DFT results

InGaZnO$_{4}$ (amorphous), Ga atom (bonded to 4 O; 3.76 Å from the defect) at an O vacancy holding one H (charge -1; as H on metal; the missing O was bonded to 1 In and 3 Zn; nearest metals Zn at 1.7 Å, Zn at 1.9 Å, Zn at 2.6 Å, In at 3.1 Å and Ga at 3.3 Å) by r2SCAN (remark: such values missed their lab check; a learned potential made the glass; metals trap two of the electrons, and in HSE06 such forms are almost never as stable as charge +1) → ⁷¹Ga quadrupole coupling constant (C_Q) 16.0 MHz, electric-field-gradient (EFG) asymmetry η 0.55
Ga$_{2}$O$_{3}$ (amorphous), Ga atom (bonded to 4 O at 1.81 to 1.87 Å) (the lower in coupling of 2 such), defect-free quenched configuration #1 by r2SCAN with semicore states (remark: such values missed their lab check; a learned potential made the glass) → ⁷¹Ga quadrupole coupling constant (C_Q) -18.9 MHz
amorphous mixed oxide of indium, gallium and zinc in the atomic proportions 1:2:1, Ga atom (bonded to 4 O; 3.19 Å from the defect) at an O vacancy (charge 0; the missing O was bonded to 1 In, 2 Ga and 1 Zn; nearest metals Ga at 1.6 Å, In at 1.6 Å, Zn at 1.9 Å, Ga at 3.2 Å and Ga at 3.2 Å) by HSE06 on r2SCAN geometries (remark: such values missed their lab check; a learned potential made the glass; includes a lasting rearrangement of the glass) → ⁷¹Ga quadrupole coupling constant (C_Q) 20.8 MHz